First-principles data

reaction ZrCpCl3* + H* → ZrCpCl2* + HCl* on Si-terminated ZrSi2(021) (axes c < a < b) by r2SCAN+rVV10//rev-vdW-DF2 (remark: this method puts whole depositions too far uphill) -> reaction energy with each species adsorbed separately 1.06 eV
rocksalt (RS) AlN supercell with 18.8 substitutional Be atoms per 100 cation sites and 6.25 compensating vacancies per 100 N sites, stress-free, one quasi-random Al39Be9N45 cell by r2SCAN+rVV10 -> volume/cation 16.27 Å3
bare ZnO(10-10) in the wurtzite structure, ordered monolayer of the thiol C11H22S (R-SH → RS* + H*, R = undec-10-enyl, H* on a surface anion), 3.98 molecules per nm², 2 per cell by rev-vdW-DF2 (remark: this kind of calculation missed its lab check; such tilts were far too large) -> mean tilt angle θ of the tails relative to the surface normal 45 °
clean Ge(001)-(2×1) apart from the reaction site, reaction SH* → S* + H* (decomposition of an adsorbed fragment; the group's H moves to a surface Ge atom that is two bonds from its site, and its S atom bonds to a surface Ge atom that is bonded to its site) at the two atoms of one dimer (Ge-SH and Ge-H), 2.56 nm² cell by transition-state theory on HSE06-D3(BJ)//r2SCAN+rVV10 (remark: r2SCAN+rVV10 missed its lab check on barriers; may be too high, as neighbouring dimers tilt alike at a saddle) -> decadic logarithm of the kinetic constant for passing over the barrier, k in s⁻¹, at 300 °C 1.4, decadic logarithm of the kinetic constant for passing over the barrier, k in s⁻¹, at 400 °C 3.0, decadic logarithm of the kinetic constant for passing over the barrier, k in s⁻¹, at 500 °C 4.2